DFT results

Within r2SCAN with semicore states, an O atom (bonded to 2 In and 1 Ga at 1.87 to 2.22 Å) in am-InGaZnO$_4$ (defect-free, quenched sample 8) (remark: such values missed their lab check; a learned potential made the glass) is found to have a nuclear quadrupole coupling constant C_Q of ¹⁷O of 4.83 MHz.

An O atom (bonded to 3 Ga; 3.16 Å from the defect) at an O vacancy (charge 0; the missing O was bonded to 1 In and 2 Ga; nearest metals Ga at 1.6 Å, Ga at 1.8 Å, In at 2.2 Å, Ga at 3.2 Å and Ga at 3.5 Å) in amorphous In-Ga mixed oxide with a molar In-to-Ga ratio of 1:2 was studied in r2SCAN (remark: such values missed their lab check; a learned potential made the glass), where its nuclear quadrupole coupling constant C_Q of ¹⁷O equals 4.51 MHz and its quadrupolar asymmetry equals 0.47.